compound  symmetry  functional  mean electron mass [m_e]
MnPdTeO6  P-31c  r2SCAN+U  5.40
Ba1 La2 O7 W1  P21/c  r2SCAN  3.20
C6H14ClNO6  P21  r2SCAN+rVV10  15.00
C11H7ClFN3O  Cc  r2SCAN+rVV10  8.50
SnSb2Te4  R-3m  HSE06 + spin-orbit coupling  0.09
2H-CuCrO2  -  r2SCAN+U  1.20
CdMnS2  P3m1  r2SCAN  0.28
CrO(PO4)  P-1  r2SCAN+U+rVV10  1.60
Cu1 Na2 O2 Rb1  I4mm  r2SCAN  0.67
SrGaAlS4  P4/nbm  r2SCAN  0.41
Co1 F4 Zn1  P21/c  r2SCAN+U  0.49
Cu1 F6 U1  P-1  r2SCAN+U  1.80
K1 N3 Si2  Cmc21  r2SCAN  0.67
Bi1 Sc2 Se6 Tl3  C2/m  r2SCAN+rVV10  0.29
Cl6 Ra1 Ru1  C2/c  r2SCAN+rVV10  39.00
As1 Ba4 I2 N1  P2/m  r2SCAN+rVV10  0.51
As2 Ca1 Ga2  P63/mmc  r2SCAN  0.25
Br2 Pd1 Te1  P-1  r2SCAN+rVV10  0.61
Al1 Cs3 H6  Fm-3m  r2SCAN  0.48
In1 Li1 S1 Se1  I212121  r2SCAN  0.30
Bi2MnSe4  C2/m  r2SCAN+rVV10  0.32
Cu2MgSnSe4  Pmn21  r2SCAN  0.10
H1 I1 O1 Rb2  P21/m  r2SCAN+rVV10  0.38
C14H18Cl2N2Pd  P-1  r2SCAN+rVV10  11.00
Ga4 O8 Sn1  C2/m  r2SCAN  0.28
Be2 K2 O15 Si6  Cmc21  r2SCAN  0.55
C9H9CuNO2S  P-1  r2SCAN+rVV10  28.00
Br4 Na1 Nb1 O1  C2  r2SCAN+rVV10  1.50
scheelite-type NH4TcO4  -  r2SCAN+rVV10  3.20
Au2 Cs1 K1  Amm2  r2SCAN  0.28
Mo2(PO4)3  P-1  r2SCAN+U  21.00
Ac1 K2 La1 Te4  P2/m  r2SCAN+rVV10  0.59